Calculated properties

| compound | space group | theory | isotropic aggregate V_S [km s⁻¹] | Debye temperature Θ_D from the average sound velocity [K] |
|---|---|---|---|---|
| tantalum titanium chromium phosphide Ta2TiCr3P3 | Amm2, orthorhombic | r²SCAN | 3.922 | 552.1 |
| Sr5BaS2Te2Se2 | Pm, monoclinic | SevenNet-0 (machine-learned potential) | 2.151 | 221.2 |
| intermetallic MgFeIr2 | Fm-3m, cubic | r²SCAN | 2.787 | 384.1 |
| yttrium gallium tin germanide Y2GaSnGe | Cm, monoclinic | r²SCAN | 2.429 | 281.3 |
| Mn4Al4SiGe3 | I4mm | PET-OMat-S (machine-learned potential) | 3.388 | 459.9 |
| intermetallic RhAg6Au2 | Immm, orthorhombic | PET-OMat-S (machine-learned potential) | 1.501 | 194.8 |
| intermetallic Ti4Co3Ni | Amm2, orthorhombic | PBEsol | 2.726 | 390.0 |
| ordered Hf1.5Zr0.5WSi3C6 | P31m, trigonal | PET-OMat-S (machine-learned potential) | 3.048 | 435.8 |
| molybdenum zirconium nitride MoZr2N3 | P21/m, monoclinic | PBEsol | 4.252 | 632.8 |
| Zn4Ag2Sc8MgLi | P2/m, monoclinic | MACE-MPA-0 (machine-learned potential) | 2.676 | 327.6 |
| HfTaSb2 | P21 | HSE06 | 2.382 | 288.1 |
| ordered Nb2Co2GaSb0.5As0.5 | I-4, tetragonal | MACE-MPA-0 (machine-learned potential) | 3.057 | 402.1 |
| intermetallic NbMoCuAl3 | P63mc, hexagonal | PET-OMat-S (machine-learned potential) | 3.777 | 508.5 |
| Ir6Zn3AlGa2 | Cmmm | r²SCAN | 2.696 | 375.9 |
| Na6Rb3Sb2AsO12 | I222, orthorhombic | MACE-MPA-0 (machine-learned potential) | 2.216 | 283.5 |
| intermetallic Zr6Co4AgAu | I4/mmm, tetragonal | MACE-MPA-0 (machine-learned potential) | 1.779 | 230.5 |
| Hg6ZnCd5Se4Te8 | Fmm2 | Stillinger-Weber (force field) | 1.650 | 174.7 |
| manganese copper germanide MnCu2Ge | Cmcm, orthorhombic | SevenNet-0 (machine-learned potential) | 1.580 | 227.4 |
| scandium aluminum nitride Sc2AlN3 | P21/m, monoclinic | PBEsol | 6.018 | 912.6 |
| Zr4Ni8AlGaSb2 | C2/m | SevenNet-l3i5 (machine-learned potential) | 2.321 | 312.7 |
| ordered Mg0.4Cd0.6S0.4Se0.6 | Cm, monoclinic | PBEsol | 1.913 | 217.0 |
| Cs2K2Zn4Sb3P | Cm | PET-MAD-S 1.6 (machine-learned potential) | 2.211 | 229.9 |
| SnY4SbS2 | P2/m, monoclinic | HSE06 | 2.842 | 319.4 |
| ordered SrPt4Sb2.5P3.5 | P1, triclinic | PET-OMat-S (machine-learned potential) | 2.271 | 276.0 |